compound	space group	system	method	remark	result
SnSSe	P-3m1	Bi substituting for Se, 1 in 8	PBE+D3(BJ)	-	calculated gap between the highest occupied and lowest unoccupied levels 0.000 eV
rutile SnO2	P42/mnm	neutral Sn vacancy, 24-atom cell	HSE06 hybrid DFT	-	calculated gap between the highest occupied and lowest unoccupied levels 0.000 eV; total magnetization of the cell 4 μB; largest atomic spin magnetic moment 0.573 μB
Ge2STe	Cm	neutral S-site vacancy (V_{S}), 36-atom supercell	DFT-LDA	-	calculated gap between the highest occupied and lowest unoccupied levels 0.000 eV
AlB2P2As	Imm2	-	DFT (PBEsol)	-	calculated gap between the highest occupied and lowest unoccupied levels 0.094 eV
rock-salt PbTe	Fm-3m	neutral Te vacancy, 32-atom cell	DFT (PBEsol)	-	calculated gap between the highest occupied and lowest unoccupied levels 0.000 eV
InGaAlSb3	P3m1	neutral Sb interstitial, 24-atom cell	DFT (PBEsol)	-	calculated gap between the highest occupied and lowest unoccupied levels 0.000 eV
WMoO6	P4cc	neutral W-site vacancy (V_{W}), 32-atom supercell	DFT (PBEsol)	-	calculated gap between the highest occupied and lowest unoccupied levels 0.000 eV
SnGeSi6	P-42m	B substituting for Ge, 1 in 4	DFT (PBE)	-	calculated gap between the highest occupied and lowest unoccupied levels 0.000 eV
chalcopyrite AgGaSe2	I-42d	S substituting for Se, 1 in 16	DFT-LDA	-	calculated gap between the highest occupied and lowest unoccupied levels 0.033 eV
CaAuAs	P63/mmc	neutral As-site vacancy (V_{As}), 24-atom supercell	SCAN	doubtful: the moment doesn't fit the electron count, so bands are partly filled on this k-mesh	calculated gap between the highest occupied and lowest unoccupied levels 0.000 eV
double perovskite Ba2ScNbO6	Fm-3m	Ti replacing Nb (Ti_{Nb}), 25% Ti doping	DFT-LDA	-	calculated gap between the highest occupied and lowest unoccupied levels 0.000 eV
Si3Ge5	P3m1	P substituting for Ge (site 3 of 5), 5% P	AM05	-	calculated gap between the highest occupied and lowest unoccupied levels 0.000 eV
SiGe	Cm	neutral Si-site vacancy (V_{Si}) (site 3 of 5), 30-atom supercell	DFT (PBEsol)	-	calculated gap between the highest occupied and lowest unoccupied levels 0.000 eV
GeSi15	Cm	neutral Si-site vacancy (V_{Si}) (site 3 of 15), 48-atom supercell	DFT (PBEsol)	-	calculated gap between the highest occupied and lowest unoccupied levels 0.000 eV
Mo4Se3S5	Cm	neutral Mo vacancy (site 1 of 4), 24-atom cell	HSE06@PBE	-	calculated gap between the highest occupied and lowest unoccupied levels 0.128 eV
Ge5Si	Imm2	B replacing Si (B_{Si}), 11.1% B doping	DFT (PBE)	-	calculated gap between the highest occupied and lowest unoccupied levels 0.000 eV
Al2Se3	R3	neutral Al-site vacancy (V_{Al}) (3-fold site), 30-atom supercell	DFT-LDA	-	calculated gap between the highest occupied and lowest unoccupied levels 0.000 eV
In3Al2NAs4	Cm	Zn substituting for Al (site 2 of 2), 1 in 6	r2SCAN meta-GGA	-	calculated gap between the highest occupied and lowest unoccupied levels 0.000 eV
AlBN2	P3m1	neutral Al on the B site (Al_{B}), (0001)-oriented, in-plane biaxial strain of -1%, supercell size 36 atoms	PBE0@PBE	-	calculated gap between the highest occupied and lowest unoccupied levels 6.118 eV
Sn6AlSi14Ge21	Cm	-	DFT-LDA	-	calculated gap between the highest occupied and lowest unoccupied levels 0.000 eV
CuAu-I-type Ga2AsSb	-	neutral As-site vacancy (V_{As}), (001)-oriented, in-plane biaxial strain of +2.4%, supercell size 32 atoms	DFT (PBEsol)	-	calculated gap between the highest occupied and lowest unoccupied levels 0.000 eV
Pb2CdSn3Te6	P4/mmm	-	DFT (PBEsol)	-	calculated gap between the highest occupied and lowest unoccupied levels 0.000 eV
Ta3NbO10	Amm2	N replacing O (N_{O}) (site 3 of 6), 1/20 substitution	PBE0	-	calculated gap between the highest occupied and lowest unoccupied levels 3.084 eV; total magnetization of the cell 1 μB; largest atomic spin magnetic moment 0.593 μB
MoSTe	P-3m1	As replacing S (As_{S}), 1/8 substitution	PBE+D3(BJ)	-	calculated gap between the highest occupied and lowest unoccupied levels 0.000 eV